Calculated properties

ZB indium phosphide, phosphorus–cadmium defect pair (PIn–CdIn), charge state -1, C1 symmetry; PBEsol at r²SCAN's lattice; mean distance from P to 3 P neighbours (for the defect's P, 64-site cell, one k-point): 2.266 Å